With optB88-vdW//rev-vdW-DF2, we obtain for the cyclo[CH(CH<sub>2</sub>CH<sub>3</sub>)CH<sub>2</sub>CH<sub>2</sub>CH<sub>2</sub>CH<sub>2</sub>] surface species on rhodium (100) (remark: the same calculation in rev-vdW-DF2 missed its lab check) an energy of adsorption (negative = exothermic) of -1.01 eV and an energy of formation from CH<sub>4</sub>(g) and H<sub>2</sub>(g) of 3.64 eV.
With rev-vdW-DF2, we obtain for Ni(iPr-dad)2 adsorbed on Al/Ni-terminated NiAl(110) precovered with 8.5 H per nm² (1.64 nm² cell, iPr-dad: 1,4-diisopropyl-1,4-diazabutadiene) (remark: this method missed its lab check on clean surfaces) an energy of adsorption (negative = exothermic) of -1.00 eV and an adsorption energy difference from the bare surface (positive if weaker) of 0.17 eV.
Calculations on CO adsorbed on the Al(CH<sub>3</sub>)-precovered (4.0 nm⁻²), Al/Rh-terminated RhAl(110) surface (1.01 nm² of surface per periodic cell) with rev-vdW-DF2 (remark: this method missed its lab check on clean surfaces) yield an energy of adsorption (negative = exothermic) of -1.87 eV and an adsorption energy difference from the bare surface (positive if weaker) of 0.01 eV.
With optB88-vdW//rev-vdW-DF2, we obtain for SiHCl<sub>3</sub> adsorbed on the CH<sub>2</sub>CHCH<sub>2</sub>-precovered (1.7 nm⁻²), Ni/Si-terminated NiSi(111) surface (1.16 nm² of surface per periodic cell) (remark: the same calculation in rev-vdW-DF2 missed its lab check on clean surfaces) an energy of adsorption (negative = exothermic) of -0.58 eV and an adsorption energy difference from the bare surface (positive if weaker) of -0.08 eV.
Calculations on MeOH adsorbed on α-quartz SiO2(10-10) with 7.6 vicinal silanols per nm² (adsorbed as the whole molecule, 0.76 per square nanometre) with HSE06-D3//r2SCAN+rVV10 (remark: the same calculation in r2SCAN+rVV10 missed its lab check) yield an adsorption energy, defined as E(adsorbate/surface) − E(surface) − E(free adsorbate) of -0.73 eV.
With r2SCAN+rVV10, we obtain for SiH<sub>2</sub>Cl<sub>2</sub> adsorbed on GaN(0001) with 3/4 of the surface Ga atoms capped by H (adsorbed as the whole molecule, 0.95 per square nanometre) (remark: not checked against measurements; the slab has an unscreened polarization field; at best metastable, as a reacted form is lower in r2SCAN+rVV10; a bond of the surface opens) an adsorption energy, defined as E(adsorbate/surface) − E(surface) − E(free adsorbate) of -0.77 eV.
With r2SCAN+rVV10, we obtain for PH<sub>3</sub> on unpassivated, bare Ag(111) (adsorbed as the whole molecule, 0.87 per square nanometre) (remark: this method missed its lab check) an adsorption energy, defined as E(adsorbate/surface) − E(surface) − E(free adsorbate) of -0.61 eV.
With r2SCAN+rVV10//rev-vdW-DF2, we obtain for BH2OC(CH3)(CHC(CH3)(O)) adsorbed on Ir(100) (remark: the same calculation in rev-vdW-DF2 missed its lab check; a bond is so stretched that an adsorbate may be little more than its pieces; a lower, chelated state may have been missed; some starts fell apart, so it may be short-lived) an energy of adsorption (negative = exothermic) of -2.93 eV and a formation energy w.r.t. BH<sub>3</sub>(g) + H<sub>2</sub>O(g) + CH<sub>4</sub>(g) + H<sub>2</sub>(g) of 1.32 eV.
With optB88-vdW//rev-vdW-DF2, we obtain for Si<sub>2</sub>H<sub>6</sub>* on Si-terminated tetragonal MoSi<sub>2</sub>(112) with Cl* preadsorbed at 8.1 nm⁻² (1.24 nm² of surface per periodic cell) (remark: the same calculation in rev-vdW-DF2 missed its lab check on clean surfaces; the surface itself rearranges; the layer has a lower arrangement that the search missed; may include a further rebuilding of the surface) an energy of adsorption (negative = exothermic) of -0.50 eV and an adsorption energy difference from the bare surface (positive if weaker) of -0.04 eV.
Calculations on CH3 adsorbed on Mo(110) precovered with 12.5 CO per nm² (1.12 nm² cell) with RPBE//rev-vdW-DF2 (remark: the same calculation in rev-vdW-DF2 missed its lab check on clean surfaces) yield an energy of adsorption (negative = exothermic) of -0.10 eV and an adsorption energy difference from the bare surface (positive if weaker) of 1.94 eV.
Calculations on Al(CH<sub>3</sub>)<sub>3</sub>(ads) on Al-precovered Ru(10-15) with an Al areal density of 5.9 × 10^14 cm⁻² (1.35 nm² of surface per periodic cell) with r2SCAN+rVV10//rev-vdW-DF2 (remark: the same calculation in rev-vdW-DF2 missed its lab check on clean surfaces; an adsorbed state may be short-lived; it may split as it lands) yield an energy of adsorption (negative = exothermic) of -2.26 eV.
Calculations on adsorbed Cl on N(CH<sub>3</sub>)<sub>2</sub>-precovered (3.8 nm⁻²) Ni-terminated δ-Ni<sub>2</sub>Si(100) (cell axes ordered b < a < c) (1.05 nm² of surface per periodic cell) with RPBE//rev-vdW-DF2 (remark: the same calculation in rev-vdW-DF2 missed its lab check on clean surfaces; the layer rearranges into a higher form than its reference, and a lower one may exist) yield an energy of adsorption (negative = exothermic) of -2.49 eV and an adsorption energy difference from the bare surface (positive if weaker) of 0.59 eV.
Calculations on CF<sub>2</sub> adsorbate on the (110) face of fluorinated rutile GeO<sub>2</sub>, 5.6 terminal F/nm² and 5.6 bridging F/nm² (adsorbed as the whole molecule, 0.93 per square nanometre) with RPBE-D3//r2SCAN+rVV10 (remark: not checked against measurements; depends on the slab's thickness; at best metastable, as a reacted form is lower in r2SCAN+rVV10) yield an adsorption energy, defined as E(adsorbate/surface) − E(surface) − E(free adsorbate) of -0.15 eV.
Calculations on Nb(CH<sub>3</sub>)<sub>3</sub>Cl<sub>2</sub>* on NbSi<sub>2</sub>(10-12) (Si-terminated) with 16.9 Nb per nm² pre-adsorbed (1.53 nm² of surface per periodic cell) with r2SCAN+rVV10//rev-vdW-DF2 (remark: the same calculation in rev-vdW-DF2 missed its lab check on clean surfaces; the surface itself rearranges; the layer rearranges into a lower form than its reference; an adsorbed state may be short-lived; it may split as it lands; the layer is metastable) yield an energy of adsorption (negative = exothermic) of -5.35 eV and an adsorption energy difference from the bare surface (positive if weaker) of -3.67 eV.
Calculations on EtOH adsorbed on AlN(0001), with three F for every four top Al atoms (adsorbed as the whole molecule, 1.00 per square nanometre) with rev-vdW-DF2//r2SCAN+rVV10 (remark: not checked against measurements; the slab has an unscreened polarization field; a bond of the surface opens) yield an adsorption energy, defined as E(adsorbate/surface) − E(surface) − E(free adsorbate) of -2.32 eV.
Calculations on SiH<sub>3</sub>Cl adsorbed on the PF<sub>3</sub>-precovered Si-terminated Mo<sub>3</sub>Si(110) surface (3.7 PF<sub>3</sub>/nm²) (1.35 nm² of surface per periodic cell) with r2SCAN+rVV10//rev-vdW-DF2 (remark: the same calculation in rev-vdW-DF2 missed its lab check on clean surfaces; the layer rearranges into a higher form than its reference, and a lower one may exist) yield an energy of adsorption (negative = exothermic) of -1.04 eV and an adsorption energy difference from the bare surface (positive if weaker) of 0.65 eV.
With r2SCAN+rVV10, we obtain for SiMe3(NHSiMe3) adsorbed on fluorinated anatase TiO2(101), with 5.2 terminal F and 5.2 bridging F per nm² (adsorbed as the whole molecule, 0.86 per square nanometre) (remark: not checked against measurements; the gap nearly closes, so it's sensitive to the cell and method) an adsorption energy, defined as E(adsorbate/surface) − E(surface) − E(free adsorbate) of -0.70 eV.
Calculations on SiH2I2 adsorbed on Si-terminated TaSi2(10-12) precovered with 11.8 Si per nm² (1.53 nm² cell) with optB88-vdW//rev-vdW-DF2 (remark: the same calculation in rev-vdW-DF2 missed its lab check on clean surfaces) yield an energy of adsorption (negative = exothermic) of -0.82 eV.
Calculations on HNMe2 adsorbed on hydroxylated tetragonal SrTiO3(001), SrO-ended, with 3.3 OH that bridge two Sr and 3.3 lattice OH per nm² (adsorbed as the whole molecule, 0.83 per square nanometre) with RPBE-D3//r2SCAN+rVV10 (remark: not checked against measurements; the real surface's reconstruction is left out; the surface is metastable, as it has a lower form) yield an adsorption energy, defined as E(adsorbate/surface) − E(surface) − E(free adsorbate) of -0.81 eV.
With rev-vdW-DF2, we obtain for SiHCl<sub>3</sub> on unpassivated, bare Pt(111) (adsorbed as the whole molecule, 0.94 per square nanometre) (remark: the same calculation in r2SCAN+rVV10 missed its lab check; at best metastable, as a reacted form is lower in r2SCAN+rVV10) an adsorption energy, defined as E(adsorbate/surface) − E(surface) − E(free adsorbate) of -0.52 eV.
With vdW-DF2, we obtain for C<sub>2</sub>H<sub>6</sub> adsorbed at the bare TiN(111) surface terminated by Ti atoms (adsorbed as the whole molecule, 1.08 per square nanometre) (remark: the same calculation in r2SCAN+rVV10 missed its lab check; at best metastable, as a reacted form is lower in r2SCAN+rVV10) an adsorption energy, defined as E(adsorbate/surface) − E(surface) − E(free adsorbate) of -0.16 eV.
Calculations on the F-precovered (12.1 atoms/nm²) Si termination of tetragonal WSi<sub>2</sub>(112) with one Cl adatom added (1.24 nm² of surface per periodic cell) with r2SCAN+rVV10//rev-vdW-DF2 (remark: the same calculation in rev-vdW-DF2 missed its lab check on clean surfaces; the surface itself rearranges; the layer rearranges into a higher form than its reference, and a lower one may exist; the layer has a lower arrangement that the search missed; the search may have missed a lower arrangement of the layer; may include a further rebuilding of the surface) yield an energy of adsorption (negative = exothermic) of -3.14 eV and an adsorption energy difference from the bare surface (positive if weaker) of 0.79 eV.
Calculations on CH<sub>3</sub> on the Al/Co-terminated (110) surface of CoAl at an initial Cl coverage of 6.6 atoms nm⁻² (0.91 nm² of surface per periodic cell) with RPBE//rev-vdW-DF2 (remark: the same calculation in rev-vdW-DF2 missed its lab check on clean surfaces) yield an energy of adsorption (negative = exothermic) of -0.78 eV and an adsorption energy difference from the bare surface (positive if weaker) of 0.91 eV.